At the PBEsol on HSE06 geometries level, H$_{i}$ in monoclinic ZrO$_2$ [P2$_1$/c] (charge 0, spin 1/2, about C1 symmetry, nucleus: Zr with 7 O at 2.13 to 2.26 Å and 1 H at 2.36 Å, with the most spin) (remark: hardly checked against measurements for such a metal; this charge is never the stable one; the orbital term is left out, and may be large; the isotropic part lacks core polarization) shows a ⁹¹Zr anisotropic hyperfine coupling constant b (A∥ = a + 2b) of -8.81 MHz.